At the PBEsol level, CoTiSr2Ba2O8 (Amm2, #38) shows a density of 5.966 g/cm³, a mean distance to the nearest neighbour of 2.117 Å, a lattice constant a of 5.449 Å, a lattice constant b of 5.452 Å, a lattice constant c of 12.83 Å and a mean distance from Sr to its 9 nearest neighbours of 2.673 Å.
At the WC level, the (001) facet of NiPd2 (I4/mmm, #139) (10.9-Å-thick slab) shows a net magnetic moment of 0.49 μB per atom.
At the LDA level, Al3NiCo4 (Cmmm, #65) (remark: doubtful: it includes the strain energy of another functional's geometry) shows a formation energy of -0.44 eV per atom.
At the PBEsol+D3 level, the (001) facet of Ag2S (P2_12_12_1, #19) (10.6-Å-thick slab) (remark: doubtful: it includes the strain energy of another functional's geometry) shows a surface energy of 1.06 J/m².
According to r2SCAN, Al2MgSe3S (Cm, #8) has an elastic Debye temperature of 289.3 K.
At the PBEsol level, neutral Rb on the K site in Bi2Au3KRb2 (R-3m, #166) (pure-element reservoirs, 32-atom supercell) shows a formation energy of -0.10 eV.
According to TM, Zr3MoC2N2 (Cm) (remark: doubtful: it includes the strain energy of another functional's geometry) has a formation energy of -1.15 eV per atom.
According to mBEEF, RbGeF2Cl (P2_1/m, #11) has a theoretical widest gap near the Fermi level of 4.355 eV and a theoretical gap between filled and empty levels of 4.355 eV.
According to LDA, the (010) facet of Ba2CN2Br2 (C2/m, #12) (9.2-Å-thick slab) has an electron affinity of 1.58 eV.
According to mBEEF, Sc substituting for Zr in Mg2ZrPt3 (P4/mmm) (1 in 4) has a density of states within about 0.4 eV of the Fermi level of 0.429 states/eV per atom.
According to HSE06, the (11-20) facet of AlRuSrO6 (P312, #149) (5.0-Å-thick slab) has a net magnetic moment of 0.11 μB per atom.
According to HSE06+D3(BJ), Sr replacing In (3-fold site) in In3Se4 (R-3m, #166) (on 1 of 12 sublattice sites) (remark: doubtful) has a density of states within about 0.4 eV of the Fermi level of 0.153 states/eV per atom.
At the mBEEF level, hexagonal Re2U shows a density of states within about 0.4 eV of the Fermi level of 1.691 states/eV per atom.
According to PET-MAD-S 1.6 (machine-learned potential), the (11-20) facet of 4H hexagonal Ag (4.3-Å-thick slab) has a surface energy of 1.10 J/m². Experimentally, Ag (Fm-3m) has a mean surface energy of 1.1 J/m² (solid-vapour, at the melting point).
At the Stillinger-Weber (force field) level, Cd3ZnS3Te (R3m) shows a volume of 25.6 Å³ per atom.
At the vdW-DF3-opt2 level, Zn4La2MgSi3 (C222, #21) shows a density of states within about 0.4 eV of the Fermi level of 0.327 states/eV per atom.
At the PET-OMAD-S (machine-learned potential) level, La replacing Ta in 2H-TaSe2 (P6_3/mmc, #194) (on 1 of 8 sublattice sites) (remark: doubtful: it includes the strain energy of another functional's geometry) shows a substitution energy of 0.65 eV.
At the r2SCAN+SOC level, the (100) facet of Y2Sb (P4/nmm, #129) (6.6-Å-thick slab) shows a work function of 3.19 eV.
At the r2SCAN level, a neutral Sc-on-Y antisite in YScRhPt (P4mm) (32-atom cell) shows a density of states within about 0.4 eV of the Fermi level of 0.527 states/eV per atom.
At the HISS level, VAgSrTe3 (P2_1/m, #11) (remark: doubtful: the run may have ended in a false, metastable or unconverged electronic or spin state) shows a net magnetic moment of 0.39 μB per atom.
At the r2SCAN level, the (100) facet of HfBa2Se4 (I4/mmm, #139) (12.8-Å-thick slab) shows an electron affinity of 3.57 eV.
At the r2SCAN level, Gd replacing Pb in rock salt PbSe (Fm-3m, #225) (on 1 of 16 sublattice sites) (remark: doubtful) shows a net spin moment of the cell of 6.905 μB and a largest spin moment on one atom of 7.025 μB.
According to PBEsol+DMFT, the (110) facet of Ga4Co5Mn (P4/mmm, #123) (8.0-Å-thick slab) has a largest lasting moment of a d shell in the paramagnet of 3.691 μB and a largest instantaneous moment of a d shell of 3.825 μB.
At the BEEF-vdW level, Ti substituting for Cr in CrPd9Ag2 (P4/mmm) (1 in 4) (remark: not the ground state; doubtful) shows a net spin moment of the cell of 8.739 μB.
According to PBEsol+SOC, ilmenite TiNiO3 (remark: not the ground state) has a largest spin moment on one atom of 1.512 μB and a largest orbital moment on one atom, in size of 0.148 μB. In experiments on it, the ordered moment is 2.2 μB (trigonal, for Ni, 4.2 K).
At the r2SCAN level, neutral Cu on the Si site (site 1 of 4) in CuNiLa2Si4 (Amm2, #38) (supercell of 32 atoms) shows a density of states within about 0.4 eV of the Fermi level of 0.359 states/eV per atom.
At the PBEsol level, a (100) slab of Ni4MnGe (~11 Å thick, indexed on the ordered crystal's axes, outermost Ni replaced by Fe) shows a mean distance to the nearest neighbour of 2.439 Å, a height between the outermost atoms of 9.982 Å and a distance from a replaced site to the nearest atom of the rest of the film of 2.413 Å.
According to SCAN, neutral P on the Al site (next to 4 P) in Al3In4P4As3 (P1, #1) (pure-element reservoirs, 28-atom supercell) (remark: doubtful: it includes the strain energy of another functional's geometry) has a formation energy of 3.32 eV.
At the MACE-MPA-0 (machine-learned potential) level, Ru3Ni5Si12 (C222, #21) shows a highest zone-centre vibration of the computed cell of 466.5 cm⁻¹.
At the HSE03 level, NbTi4N4 (I4/m, #87) shows a density of states within about 0.2 eV of the Fermi level of 0.371 states/eV per atom.
At the HSE06 level, a (110) slab of AlIr2W (approx. thickness 10 Å, Ag instead of the outermost Al) shows a density of states within about 0.2 eV of the Fermi level of 0.411 states/eV per atom.
According to LDA, the (100) surface of Ti3GaN (P4/mbm) (5.7 Å film) (remark: doubtful: it includes the strain energy of another functional's geometry) has a surface energy of 2.52 J/m².